PBEsol on HSE06 geometries predicts that a substitutional yttrium impurity at the aluminum site adjacent to a substitutional carbon impurity at the oxygen site in α-aluminum oxide (space group R-3c, rhombohedral) (charge +3, spin 1/2, about C1 symmetry, nucleus: O with 4 Al at 1.84 to 1.96 Å, 2.52 Å from the atom with the most spin) (remark: the sign means little, as η is near 1) has an electric quadrupole interaction constant eQV_zz/h of O-17 of 1.93 MHz. r2SCAN on HSE06 geometries gives oxygen in an interstitial position adjacent to a silicon-on-carbon antisite in 4H-silicon carbide (4H polytype, charge +1, spin 1/2, on the quasi-cubic site of C, about C1 symmetry, nucleus: O with 3 Si at 1.63 to 1.96 Å, part of the defect, 1.63 Å from the atom with the most spin) (remark: this charge is never the stable one) an electric quadrupole interaction constant eQV_zz/h of O-17 of 5.39 MHz and an integrated spin magnetization in the atom's Voronoi volume of 0.082 electrons. r2SCAN on HSE06 geometries gives a substitutional rhenium impurity at the titanium site in antiferrodistortive STO (charge 0, spin 3/2, about C4h symmetry, nucleus: O with 1 Ti at 1.93 Å, 1 Re at 1.99 Å and 4 Sr at 2.78 to 2.80 Å, 1.99 Å from the atom with the most spin, mean of 6 alike) (remark: some of the distortion may be the host's own) an electric quadrupole interaction constant eQV_zz/h of O-17 of -2.55 MHz and an integrated spin magnetization in the atom's Voronoi volume of 0.095 electrons. r2SCAN on HSE06 geometries predicts that copper in an interstitial position adjacent to a substitutional magnesium impurity at the hafnium site in monoclinic hafnia (charge 0, spin 1/2, about C1 symmetry, nucleus: O with 1 Cu at 1.91 Å, 2 Hf at 2.07 to 2.16 Å and 1 Mg at 2.14 Å, 1.91 Å from the atom with the most spin) has an electric quadrupole interaction constant eQV_zz/h of O-17 of -3.66 MHz and an integrated spin magnetization in the atom's Voronoi volume of 0.099 electrons. r2SCAN on HSE06 geometries gives hydrogen in an interstitial position adjacent to a substitutional hafnium impurity at the yttrium site in cubic yttria (space group Ia-3, cubic) (charge -1, spin 1/2, on the Y site with 6 O at a mean 2.28 Å, about C1 symmetry, nucleus: O with 4 Y at 2.21 to 2.30 Å, 2.25 Å from the atom with the most spin) (remark: the sign means little, as η is near 1) an electric quadrupole interaction constant eQV_zz/h of O-17 of -0.95 MHz. r2SCAN on HSE06 geometries gives a substitutional osmium impurity at the zirconium site in baddeleyite (zirconium dioxide) (charge +1, spin 3/2, about C1 symmetry, nucleus: O with 1 Os at 1.94 Å and 2 Zr at 2.23 to 2.25 Å, 1.94 Å from the atom with the most spin) an electric quadrupole interaction constant eQV_zz/h of O-17 of -4.71 MHz and an integrated spin magnetization in the atom's Voronoi volume of 0.196 electrons. r2SCAN on HSE06 geometries predicts that Zn on Ge's site in rutile GeO2 (space group P42/mnm) (charge 0, spin 1, about Cs symmetry, nucleus: O with 2 Ge at 1.83 Å and 1 Zn at 1.98 Å, 2.81 Å from the atom with the most spin, mean of 2 alike) has an electric quadrupole interaction constant eQV_zz/h of O-17 of 6.26 MHz and an integrated spin magnetization in the atom's Voronoi volume of 0.042 electrons. r2SCAN on HSE06 geometries gives an oxygen vacancy adjacent to a substitutional tantalum impurity at the hafnium site in ordered Hf0.5Zr0.5O2 (space group Pc, monoclinic) (polar orthorhombic phase, Hf and Zr in alternate (001) planes, charge 0, spin 1/2, on the O site with 2 Hf and 2 Zr at a mean 2.19 Å, about C1 symmetry, nucleus: O with 1 Hf at 2.14 Å, 2 Zr at 2.15 to 2.21 Å and 1 Ta at 2.18 Å, 2.18 Å from the atom with the most spin) an electric quadrupole interaction constant eQV_zz/h of O-17 of -2.25 MHz and an integrated spin magnetization in the atom's Voronoi volume of 0.039 electrons. r2SCAN on HSE06 geometries predicts that a substitutional vanadium impurity at the titanium site in rutile titanium dioxide (space group P42/mnm, tetragonal) (charge 0, spin 1/2, about C2v symmetry, nucleus: O with 1 V at 1.73 Å and 2 Ti at 2.11 to 2.12 Å, 1.73 Å from the atom with the most spin) (remark: its structure isn't quite that of the measured centre) has an electric quadrupole interaction constant eQV_zz/h of O-17 of 0.96 MHz and an integrated spin magnetization in the atom's Voronoi volume of -0.059 electrons. PBEsol on HSE06 geometries predicts that interstitial H next to interstitial H in ZrSiO4 (space group I41/amd) (charge +1, spin 1/2, about C1 symmetry, nucleus: O with 1 Si at 1.61 Å and 2 Zr at 2.16 to 2.21 Å, 2.16 Å from the atom with the most spin) (remark: this charge is never the stable one; the sign means little, as η is near 1) has an electric quadrupole interaction constant eQV_zz/h of O-17 of -2.51 MHz. r2SCAN on HSE06 geometries predicts that S on O's site next to interstitial H in alpha-quartz SiO2 (space group P3221) (charge 0, spin 1/2, about C1 symmetry, nucleus: O with 2 Si at 1.60 to 1.61 Å, 2.4 Å from the atom with the most spin) (remark: this charge is never the stable one) has an electric quadrupole interaction constant eQV_zz/h of O-17 of -5.37 MHz and an integrated spin magnetization in the atom's Voronoi volume of 0.023 electrons. r2SCAN on HSE06 geometries gives a silicon-on-hafnium antisite adjacent to a silicon-on-hafnium antisite in zircon-type hafnium silicate (charge +2, spin 1, about C1 symmetry, nucleus: O with 1 Si at 1.67 Å and 1 Hf at 2.16 Å, 2.84 Å from the atom with the most spin) an electric quadrupole interaction constant eQV_zz/h of O-17 of -11.8 MHz and an integrated spin magnetization in the atom's Voronoi volume of 0.741 electrons.